We ran SevenNet-l3i5 (machine-learned potential) on a neutral vacant Te site (site 1 of 3) in MoW₃S₅Te₃ (P3m1) (36 atoms per supercell, pure elements as reference) (remark: doubtful: it includes the strain energy of another functional's geometry) and found that its ΔEf is 1.4 eV. We ran HSE06 on neutral Co on the Al site (12-fold site) in Al₅CoHf (P4/mmm) (28 atoms per supercell, pure elements as reference) (remark: doubtful: it includes the strain energy of another functional's geometry) and found that its ΔEf is 0.1 eV. When the neutral Ti self-interstitial in Sn₃TiS₆Se₂ (P3̄m1) (36 atoms per supercell, pure elements as reference) is calculated with rVV10, the ΔEf is -1.8 eV. When a neutral N interstitial in ScInN2 (C2/c) (32-atom cell, from the pure elements) is calculated with SevenNet-0 (machine-learned potential), the ΔEf is 2.2 eV. When the neutral Pt self-interstitial in PtSr₂H₄ (I4/mmm) (35 atoms per supercell, pure elements as reference) is calculated with MS0 (remark: doubtful: it includes the strain energy of another functional's geometry), the ΔEf is 0.0 eV. We ran r²SCAN on neutral Ga on the Ni site in AlGaNiO₄ (Imma) (28 atoms per supercell, pure elements as reference) (remark: not the ground state) and found that its ΔEf is 0.5 eV. We ran LDA on neutral Ag on the Pd site in Ag₃Pd (P6₃/mmc) (palladium-rich, 24 atoms/cell) (remark: doubtful: it includes the strain energy of another functional's geometry) and found that its ΔEf is 0.0 eV. We ran r²SCAN on a neutral vacant Sb site (5-fold site) in InRh₄Ca₂Sb₃ (P4̄m2) (30 atoms per supercell, pure elements as reference) and found that its ΔEf is 3.7 eV. We ran HSE06 on the neutral O self-interstitial in CuLaO₃ (Imma) (40 atoms per supercell, pure elements as reference) (remark: doubtful: it includes the strain energy of another functional's geometry) and found that its ΔEf is 5.4 eV. We ran HSE06 on a neutral vacant Te site in Zn₃S₂Te (Imm2) (30 atoms per supercell, pure elements as reference) (remark: doubtful: it includes the strain energy of another functional's geometry) and found that its ΔEf is 2.6 eV. We ran HSE06 on a neutral Ta vacancy (site 3 of 7) in Ta13W3 (Amm2) (32-atom cell, Ta-rich) (remark: doubtful: it includes the strain energy of another functional's geometry) and found that its ΔEf is 3.8 eV. When a neutral Be-on-P antisite (site 2 of 4) in BeP2 (P21/c) (24-atom cell, Be-rich) is calculated with r2SCAN+D3(BJ)-ATM, the ΔEf is 2.3 eV. When a neutral vacant Ti site (6-fold site) in Ti₂Te₃ (R3̄) (tellurium-rich, 30 atoms/cell) is calculated with HSE06 (remark: doubtful: it includes the strain energy of another functional's geometry), the ΔEf is -0.6 eV. When a neutral vacant Cu site in Cu₂Ni₅Ti (I4/mmm) (32 atoms per supercell, pure elements as reference) is calculated with HSE06 (remark: doubtful: it includes the strain energy of another functional's geometry), the ΔEf is 1.5 eV. When a neutral vacant Rb site in Bi₂Mg₂KRb (P4mm) (24 atoms per supercell, pure elements as reference) is calculated with HSE06 (remark: doubtful: it includes the strain energy of another functional's geometry), the ΔEf is 1.9 eV. We ran r2SCAN+SOC on the neutral Rh self-interstitial in Rh₃La₄ (I4̄3d) (rhodium-rich, 28 atoms/cell) (remark: doubtful: it includes the strain energy of another functional's geometry) and found that its ΔEf is 0.1 eV. When a neutral vacant W site (site 1 of 4) in W₄TaS₉Te (R3m) (45 atoms per supercell, pure elements as reference) is calculated with r2SCAN+rVV10, the ΔEf is 5.8 eV. We ran r²SCAN on neutral Ir on the Zn site in ZnIrFe₂ (Cmmm) (32 atoms per supercell, pure elements as reference) (remark: doubtful: it relaxed to a cell whose proportions differ from the given one's by over 8%) and found that its ΔEf is 0.0 eV. When a neutral vacant Ag site (site 1 of 2) in Ag₃LiI₄ (I4̄2m) (32 atoms per supercell, pure elements as reference) is calculated with PET-MAD-S 1.6 (machine-learned potential), the ΔEf is 0.4 eV. When a neutral O vacancy (3-fold site) in Sr2Sc2O5 (C2/m) (36-atom cell, from the pure elements) is calculated with r2SCAN+D3(BJ)-ATM, the ΔEf is 7.0 eV. We ran rVV10 on a neutral Cu vacancy in CaCu2Sb2O4Se2 (I4/mmm) (44-atom cell, from the pure elements) (remark: doubtful: it relaxed to a cell whose proportions differ from the given one's by over 8%) and found that its ΔEf is 1.0 eV. When a neutral vacant Zn site in Al₄ZnMgO₈ (R3m) (56 atoms per supercell, pure elements as reference) is calculated with MS0 (remark: doubtful: it includes the strain energy of another functional's geometry), the ΔEf is 4.9 eV. We ran TM on a neutral C-on-N antisite (site 1 of 3) in ZrNb3CN3 (P3m1) (32-atom cell, from the pure elements) (remark: doubtful: it includes the strain energy of another functional's geometry) and found that its ΔEf is 1.3 eV. We ran PET-OMat-S (machine-learned potential) on a neutral vacant Si site in RhV₅Si₂ (P4̄m2) (32 atoms per supercell, pure elements as reference) and found that its ΔEf is 4.1 eV. We ran PET-MAD-S 1.6 (machine-learned potential) on a neutral vacant Al site (next to 8 Al and 1 Fe) in Al₁₁FeLa (P1̄) (26 atoms per supercell, pure elements as reference) and found that its ΔEf is 0.8 eV. When a neutral vacant Mg site (site 2 of 3) in BiSn₃Mg₄Ba₂ (P4̄m2) (30 atoms per supercell, pure elements as reference) is calculated with HSE06 (remark: doubtful: it includes the strain energy of another functional's geometry), the ΔEf is 2.0 eV. We ran rMS-RPBEl on a neutral Ni vacancy (site 4 of 4) in Sc3Ni7P4 (C2/m) (28-atom cell, from the pure elements) (remark: doubtful: it includes the strain energy of another functional's geometry) and found that its ΔEf is 1.3 eV. We ran PBEsol on a neutral vacant Ba site in SnPd₄Ba₂Sb₃ (P4̄m2) (30 atoms per supercell, pure elements as reference) and found that its ΔEf is 3.9 eV. We ran PBEsol on neutral Pd on the Te site (3-fold site) in Pd₂Te₃ (R3̄m) (palladium-rich, 35 atoms/cell) and found that its ΔEf is 0.3 eV. We ran MACE-MPA-0 (machine-learned potential) on neutral Si on the Ge site in La₅GeSi₂ (Fmmm) (32 atoms per supercell, pure elements as reference) and found that its ΔEf is 0.3 eV. When a neutral vacant Ta site (14-fold site) in Ni₂Ta₃ (I4/mmm) (tantalum-rich, 25 atoms/cell) is calculated with PBEsol, the ΔEf is 3.1 eV. When a neutral vacant Ru site in Ni₂Co₄Ru (I4mm) (35 atoms per supercell, pure elements as reference) is calculated with r2SCAN+rVV10, the ΔEf is 0.4 eV.